{"formula": "Sc3Pd2Zn (110)", "sg": "P4/mmm", "case": "4.7 Å film", "xc": "hybrid DFT (HSE06)", "remark": "doubtful", "electronic DOS in a window of about ±0.2 eV centered on the Fermi energy [states/eV per atom]": 0.557}
{"formula": "CaIrPtSi2", "sg": "P4/nmm", "case": "neutral Ca vacancy, 30-atom cell", "xc": "DFT (r2SCAN)", "mean outward displacement of first-shell atoms from the defect site [Å]": -0.015, "largest displacement of a host atom [Å]": 0.030}
{"formula": "manganese ditelluride (MnTe2)", "sg": "Cmcm", "case": "neutral Mn on the Te site, 24-atom cell, Te-rich", "xc": "rVV10", "ΔEf [eV]": 1.41}
{"formula": "TiPd7", "sg": "C2/m", "case": "Pd-site Au (next to 12 Pd), 1 in 28", "xc": "DFT-PBEsol", "remark": "doubtful: it relaxed to a cell whose proportions differ from the given one's by over 8%", "substitution energy E_sub [eV]": -0.14}
{"formula": "triiron tetraoxide (Fe3O4)", "sg": "Amm2", "measured": "Fe3O4 (Fd-3m): ordered moment 4 μB (powder, for Fe, 298 K, A (tetrahedral) site, room temperature uncertain)", "xc": "v2-sregTM", "electronic DOS in a window of about ±0.4 eV centered on the Fermi energy [states/eV per atom]": 0.395, "highest spin magnetic moment among all atomic sites [μB]": 3.721}
{"formula": "cobalt diselenide (CoSe2)", "case": "(100)-oriented slab, about 9 Å thick, with S for the outermost Se", "xc": "hybrid DFT (HSE06)", "electronic DOS in a window of about ±0.2 eV centered on the Fermi energy [states/eV per atom]": 0.499}
{"formula": "CsInBr2 (001)", "sg": "C2/c", "case": "16.7 Å film", "xc": "DFT-PBEsol", "conduction band minimum below the vacuum level [eV]": 2.24}
{"formula": "Cs2Y2S3Te", "sg": "P3m1", "case": "neutral Cs self-interstitial, 32-atom cell", "xc": "hybrid DFT (HSE06)", "calculated max. energy gap near EF [eV]": 1.787, "calculated HOMO-LUMO energy gap ΔEHL [eV]": 0.000}
{"formula": "Zr5Fe4Rh (110)", "sg": "P4/mmm", "case": "6.7 Å film", "xc": "DFT (r2SCAN)", "magnetization M [μB/atom]": 0.49}
{"formula": "BaCaCoNaN", "sg": "Imma", "xc": "hybrid DFT (HSE06)", "remark": "doubtful: the cell and its end members may not have kept one structure", "enthalpy of mixing ΔH_mix from the P4/mmm end members Ba2CoNaN and Ca2CoNaN [meV/atom]": 50.69}
{"formula": "KVS2O8", "sg": "C2/m", "case": "neutral V interstitial, 36-atom cell, from the pure elements", "xc": "r²SCAN+rVV10", "ΔEf [eV]": 0.57}
{"formula": "Ni2SbTe3", "sg": "P-3m1", "case": "Ni-site Mn (next to 6 Te), 1 in 12", "xc": "DFT (r2SCAN)", "substitution energy E_sub [eV]": -0.33}
{"formula": "Sr2SbBr", "sg": "I41/amd", "case": "(101) surface, 5.8 Å film", "xc": "HSE12", "calculated min. direct gap [eV]": 2.115}
{"formula": "ScZr4Ni5Sn5", "sg": "R3m", "case": "neutral Zr on the Sn site (site 3 of 5), 45-atom cell", "xc": "SOGGA11", "remark": "doubtful: the average over energy may be far from the value at the Fermi level itself, and can even change the other way", "electronic DOS in a window of about ±0.4 eV centered on the Fermi energy [states/eV per atom]": 0.442}
{"formula": "LaNiP", "sg": "P6_3/mmc", "xc": "DFT-PBEsol", "electronic DOS in a window of about ±0.4 eV centered on the Fermi energy [states/eV per atom]": 0.587}
{"formula": "Ag4Hf2S4TeSe", "sg": "Cm", "xc": "PET-OMAD-S (machine-learned potential)", "bulk modulus [GPa]": 37}
{"formula": "LaRh6Se8", "sg": "R-3", "xc": "optB88-vdW", "electronic DOS in a window of about ±0.4 eV centered on the Fermi energy [states/eV per atom]": 0.484}
{"formula": "MgScIrNi (110)", "sg": "F-43m", "case": "11.0 Å film", "xc": "DFT-PBEsol", "electronic DOS in a window of about ±0.2 eV centered on the Fermi energy [states/eV per atom]": 0.502}
{"formula": "NpFe2Si2 (100)", "sg": "I4/mmm", "case": "3.9 Å film", "xc": "DFT-PBEsol", "remark": "doubtful: the result may have an error that comes from the set-up or the analysis", "highest spin magnetic moment among all atomic sites [μB]": 1.303}
{"formula": "Ru2RhCoAl4", "sg": "R3m", "case": "Ru-site Cu (8-fold site), 1 in 8", "xc": "DFT-PBEsol", "remark": "doubtful", "net μ_spin per cell [μB]": 0.277}
{"formula": "Sr4Sb2N (100)", "sg": "I4/mmm", "case": "12.6 Å film", "xc": "SCAN+rVV10", "work function [eV]": 3.51}
{"formula": "iron digermanide (FeGe2)", "sg": "I4/mcm", "case": "Fe-site Cr, 1 in 8", "xc": "hybrid DFT (HSE06)", "remark": "doubtful: the run may have ended in a false, metastable or unconverged electronic or spin state", "electronic DOS in a window of about ±0.4 eV centered on the Fermi energy [states/eV per atom]": 0.261, "spin polarization near the Fermi level [%]": 13.28, "net μ_spin per cell [μB]": 17.04}
{"formula": "VTaO4", "sg": "I4_1md", "case": "neutral O vacancy (next to 2 Ta and 1 V), 36-atom cell", "xc": "DFT-PBEsol", "electronic DOS in a window of about ±0.4 eV centered on the Fermi energy [states/eV per atom]": 0.363, "spin polarization near the Fermi level [%]": 82.18, "net μ_spin per cell [μB]": 14, "highest spin magnetic moment among all atomic sites [μB]": 1.713}
{"formula": "hexagonal tantalum disilicide", "case": "Ta-site Au, 11.1% Au", "xc": "hybrid DFT (HSE06)", "electronic DOS in a window of about ±0.4 eV centered on the Fermi energy [states/eV per atom]": 0.239}
{"formula": "Ta2SnO6 (010)", "sg": "C2/m", "case": "7.7 Å film", "xc": "r²SCAN+rVV10", "surface formation energy [J/m²]": 0.78}
{"formula": "Cr23C6", "sg": "Fm-3m", "case": "Be substituting for Cr (12-fold site), 1 in 23", "xc": "DFT (r2SCAN)", "substitution energy E_sub [eV]": -1.37}
{"formula": "Ta8Ru (110)", "sg": "I4/mmm", "case": "6.9 Å film", "xc": "hybrid DFT (HSE06)", "remark": "doubtful: it includes the strain energy of another functional's geometry", "surface formation energy [J/m²]": 2.89}
{"formula": "La5As3PSb", "sg": "Cm", "xc": "DFT-PBEsol", "mean P–neighbor distance (6 nearest neighbors) [Å]": 3.025, "mean As–neighbor distance (6 nearest neighbors) [Å]": 3.064}
{"formula": "In3Ga5P7As", "sg": "Pmm2", "case": "neutral In vacancy (site 1 of 3), 32-atom cell, from the pure elements", "xc": "DFT-PBEsol", "remark": "doubtful", "ΔEf [eV]": 3.91}
{"formula": "Fe3Co4", "case": "(001)-oriented slab, about 10 Å thick ({100} on the underlying cubic axes), with Ni for the outermost Co", "xc": "DFT-PBEsol", "work function [eV]": 4.74}
{"formula": "LiZn2AlO4", "sg": "I-42m", "case": "neutral Li on the Al site, 40-atom cell, from the pure elements", "xc": "MACE-MPA-0 (machine-learned potential)", "ΔEf [eV]": 5.87}
{"formula": "HfSc2Pt2Ag3", "sg": "Amm2", "xc": "DFT-PBEsol", "bulk modulus [GPa]": 122}